With HSE06 hybrid DFT, we obtain for sulvanite-type Cu3TaSe4 in P-43m a formation energy of -0.67 eV/atom.

With Boltzmann equation in the hybrid HSE06, we obtain for K4Tl4Al6Si6O24ClF in P23 (temperature: 300) a HSE06-BTE ⟨κl⟩ at 300 K of 1.23 W m⁻¹ K⁻¹, a lattice thermal conductivity along the least conductive direction at 300 K (BTE, HSE06) of 1.23 W m⁻¹ K⁻¹, a κL,max/κL,min at 300 K (HSE06, BTE) of 1.00, a mean relative phonon linewidth at 300 K (HSE06) of 3.8 % and a relative coherence contribution to the lattice thermal conductivity at 300 K (HSE06) of 50 %.

Calculations on Mg4Al2Te7 in C2 with HSE06 hybrid DFT yield a theoretical smallest direct gap of 2.93 eV.

With HSE06 hybrid DFT, we obtain for CsCu3S2 in P-3m1 a theoretical smallest direct gap of 2.88 eV.

With r2SCAN meta-GGA, we obtain for the TaNb6Al(321) surface in Pm-3 a surface energy σ of 2.54 J m⁻².

With Boltzmann equation in the hybrid HSE06, we obtain for Cs2Te3 in Cmc21 (temperature: 300) an average lattice thermal conductivity at 300 K (HSE06) of 0.26 W m⁻¹ K⁻¹, a lattice thermal conductivity along the least conductive direction at 300 K (BTE, HSE06) of 0.24 W m⁻¹ K⁻¹, a κL,max/κL,min at 300 K (HSE06, BTE) of 1.25, a HSE06 mean relative line width of the phonon modes at 300 K from the Peierls-Boltzmann equation of 5.91 % and a HSE06 BTE fraction of phonon thermal conductivity arising from intermode tunneling at 300 K of 26.75 %.

Calculations on Sc4N3 in C2/m with DFT (PBEsol) yield an electrical resistivity at 300 K of 17.4 μΩ-cm.

With the Boltzmann equation for a metal (on r2SCAN's electron-phonon coupling, with PBEsol's spin-orbit correction), we obtain for CsCl-type TaMo (spin-orbit: if heavy) a phonon-limited electrical resistivity at 300 K of 4.53 μΩ-cm, a r2SCAN electron-phonon resistivity at 300 K in the lowest-resistivity direction, including any SOC correction of 4.53 μΩ-cm, a ρ_max/ρ_min over directions (r2SCAN, SOC-corrected where applicable) of 1.00, an electron λ_mfp (300 K, r2SCAN, any SOC correction applied) of 16.6 nm, a τ_Drude (300 K, r2SCAN, SOC-corrected where applicable) of 17.4 fs and a r2SCAN resistivity of a square wire of width 8 nm at 300 K, including any spin-orbit correction of 14.2 μΩ-cm.